Computed values

NiAl(110) on RuSb2(010)
functional: r2SCAN+rVV10
shortest distance across: 2.50 Å
interface dipole: 0.15 eV